First-principles data

Formula; Space group; Case; Method; Work function Φ [eV]
trigonal RuAl2; P-3m1; (10-10) facet, 9.9 Å film; PBEsol; 4.35